Simulation summary

Task: estimate the r2SCAN result for CaCuTeO5 (C2/c).
Answer: shortest Te–O bond length 1.90 Å, shortest Cu–O bond length 1.91 Å and shortest Ca–O bond length 2.37 Å

Task: estimate the r2SCAN+rVV10 result for triclinic C₁₂H₁₆ClN₅O₂S (P1̄, No. 2).
Answer: shortest O–S bond length 1.53 Å and shortest H–Cl bond length 2.02 Å

Q: What does r2SCAN+rVV10 give for monoclinic RbTlHg₂Cl₆ (C2/c, No. 15)?
A: The shortest Hg–Cl bond length is 2.33 Å, the shortest Tl–Cl bond length is 3.08 Å and the shortest Rb–Cl bond length is 3.17 Å.

Q: What does r2SCAN give for orthorhombic Ta₅Al₂Sn (Fmmm, No. 69)?
A: The minimum Ta–Ta interatomic distance is 2.52 Å, the minimum Al–Al interatomic distance is 2.58 Å, the shortest Ta–Al bond length is 2.68 Å and the shortest Ta–Sn bond length is 2.84 Å.

Q: What does r2SCAN give for Y5Zr4 (I4/mmm)?
A: The minimum Zr–Zr interatomic distance is 3.07 Å and the minimum Y–Y interatomic distance is 3.31 Å.

Task: estimate the r2SCAN result for Ca2Cr2N3 (C2/m).
Answer: shortest Cr–N bond length 1.85 Å and shortest Ca–N bond length 2.39 Å

Q: What does r2SCAN give for orthorhombic Ca₂Al₃Si₄ (Cmc2₁, No. 36)?
A: The minimum Si–Si interatomic distance is 2.44 Å, the shortest Al–Si bond length is 2.59 Å, the shortest Ca–Al bond length is 3.11 Å and the shortest Ca–Si bond length is 3.13 Å.

Task: estimate the r2SCAN+rVV10 result for hexagonal Y₂SbAs (P6₃/mmc, No. 194).
Answer: shortest Y–As bond length 2.92 Å and shortest Y–Sb bond length 3.10 Å

Q: What does r2SCAN give for orthorhombic ZrNbB₄ (Immm, No. 71)?
A: The minimum B–B interatomic distance is 1.80 Å, the shortest Nb–B bond length is 2.49 Å and the shortest Zr–B bond length is 2.49 Å.

Q: What does r2SCAN give for monoclinic Mn₈Fe₃N₈ (C2/m, No. 12)?
A: The shortest Fe–N bond length is 1.95 Å and the shortest Mn–N bond length is 1.99 Å.

Task: estimate the r2SCAN+rVV10 result for tetragonal LaNiBi₂ (P4/nmm, No. 129).
Answer: shortest Ni–Bi bond length 2.64 Å, minimum Bi–Bi interatomic distance 3.23 Å and shortest La–Ni bond length 3.24 Å

Q: What does r2SCAN give for tetragonal Mn₂FeAlC (P4/mmm, No. 123)?
A: The shortest Fe–C bond length is 1.89 Å, the shortest Mn–C bond length is 1.99 Å and the shortest Mn–Al bond length is 2.74 Å.